Simulation summary

Q³ α-cristobalite SiO2(101) surface (4.9 SiOH nm⁻²), band of the O-H stretch of weakly hydrogen-bonded OH bonded to Si (the higher in wavenumber of 2 such; 2 modes per cell) at the reacting site before the step O-SiMe3* + BCl3 → O-BCl2* + SiMe3Cl (earlier: SiMe3(NMe2) binds at O-H and loses NMe2 as HNMe2), 1.6 nm² supercell by rev-vdW-DF2 (remark: such values missed their lab check in r2SCAN+rVV10) -> intensity-weighted mean harmonic frequency 3608 1/cm